We ran HSE06 on CaPb2SnTe4 in No. 10 (+2.4% uniaxial strain along [001], other dimensions held) (remark: without LO-TO splitting) and found that its highest optical phonon frequency at Γ is 165 cm-1.
When LiNO2 in Imm2 is calculated with HSE06, the V/N is 10.3 Å³/atom.
When Cu2CdSiS2Te2 in Fmm2 (at 2 GPa) is calculated with r²SCAN, the V/N is 22.6 Å³/atom.
We ran HISS on WMo2S5Te in Cm and found that its calculated band gap is 1.47 eV.
When WPtCd in P4/nmm is calculated with SG4, the N(E) within ~0.2 eV of EF is 0.438 states/eV per atom.
When In5GaP6 in No. 21 is calculated with PET-MAD-S 1.6 (machine-learned potential) (remark: without LO-TO splitting), the highest optical phonon frequency at Γ is 344 cm-1.
When V2Se3Te in P-6m2 (on the lattice of Mo2Se3Te) is calculated with rVV10, the min. optical phonon freq. at Γ (imag. as negative) is 12.64 cm-1.
We ran PBEsol on CaGa2Se4 in I422 and found that its electron effective mass is 0.30 m_0.